Simulation summary

Within Boltzmann transport at a constant relaxation time (r2SCAN's bands fitted to HSE06's, with spin-orbit coupling), Ag3PSe4 (I-42m) (temperature: 600, bands: hse06, doping: 21) is found to have a p-type power factor maximised over carrier concentration at 600 K for a 10 fs scattering time of 70.3 μW/(cm K²), a maximum p-type power factor along the best axis at 600 K (τ = 10 fs) of 78.9 μW/(cm K²) and a best-to-worst-axis S²σ ratio at 600 K, at the hole concentration that maximizes the best-axis S²σ of 1.5.

As2S3 (P63) (temperature: 600, bands: hse06, doping: 21) was studied in Boltzmann transport at a constant relaxation time (r2SCAN's bands fitted to HSE06's, with spin-orbit coupling), where its p-type power factor maximised over carrier concentration at 600 K for a 10 fs scattering time equals 7.8 μW/(cm K²), its maximum p-type power factor along the best axis at 600 K (τ = 10 fs) equals 11.8 μW/(cm K²) and its best-to-worst-axis S²σ ratio at 600 K, at the hole concentration that maximizes the best-axis S²σ equals 2.1.

Within Boltzmann transport at a constant relaxation time (r2SCAN's bands fitted to HSE06's, with spin-orbit coupling), Cs4AgCl3 (Pm-3m) (temperature: 600, bands: hse06, doping: 21) is found to have a p-type power factor maximised over carrier concentration at 600 K for a 10 fs scattering time of 6.8 μW/(cm K²), a maximum p-type power factor along the best axis at 600 K (τ = 10 fs) of 6.8 μW/(cm K²) and a best-to-worst-axis S²σ ratio at 600 K, at the hole concentration that maximizes the best-axis S²σ of 1.0.

Within Boltzmann transport at a constant relaxation time (r2SCAN's bands fitted to HSE06's, with spin-orbit coupling), CaCdO2 (R-3m) (temperature: 600, bands: hse06, doping: 21) is found to have a p-type power factor maximised over carrier concentration at 600 K for a 10 fs scattering time of 108.8 μW/(cm K²), a maximum p-type power factor along the best axis at 600 K (τ = 10 fs) of 113.4 μW/(cm K²) and a best-to-worst-axis S²σ ratio at 600 K, at the hole concentration that maximizes the best-axis S²σ of 1.1.

Within Boltzmann transport at a constant relaxation time (r2SCAN's bands fitted to HSE06's, with spin-orbit coupling), Cu2HgSiS4 (I-4) (temperature: 600, bands: hse06, doping: 21) is found to have a p-type power factor maximised over carrier concentration at 600 K for a 10 fs scattering time of 65.9 μW/(cm K²), a maximum p-type power factor along the best axis at 600 K (τ = 10 fs) of 68.5 μW/(cm K²) and a best-to-worst-axis S²σ ratio at 600 K, at the hole concentration that maximizes the best-axis S²σ of 1.1.

Within Boltzmann transport at a constant relaxation time (r2SCAN's bands fitted to HSE06's, with spin-orbit coupling), stannite Cu2ZnSiS4 (I-42m) (temperature: 600, bands: hse06, doping: 21) is found to have a p-type power factor maximised over carrier concentration at 600 K for a 10 fs scattering time of 49.1 μW/(cm K²), a maximum p-type power factor along the best axis at 600 K (τ = 10 fs) of 60.8 μW/(cm K²) and a best-to-worst-axis S²σ ratio at 600 K, at the hole concentration that maximizes the best-axis S²σ of 2.2.

Cu2CdSiS4 (Pmn21) (temperature: 600, bands: hse06, doping: 21) was studied in Boltzmann transport at a constant relaxation time (r2SCAN's bands fitted to HSE06's, with spin-orbit coupling), where its p-type power factor maximised over carrier concentration at 600 K for a 10 fs scattering time equals 32.6 μW/(cm K²), its maximum p-type power factor along the best axis at 600 K (τ = 10 fs) equals 53.1 μW/(cm K²) and its best-to-worst-axis S²σ ratio at 600 K, at the hole concentration that maximizes the best-axis S²σ equals 2.8.

Within Boltzmann transport at a constant relaxation time (r2SCAN's bands fitted to HSE06's, with spin-orbit coupling), CsRbCd2Br6 (R32) (temperature: 600, bands: hse06, doping: 21) is found to have a p-type power factor maximised over carrier concentration at 600 K for a 10 fs scattering time of 36.2 μW/(cm K²), a maximum p-type power factor along the best axis at 600 K (τ = 10 fs) of 49.7 μW/(cm K²) and a best-to-worst-axis S²σ ratio at 600 K, at the hole concentration that maximizes the best-axis S²σ of 1.7.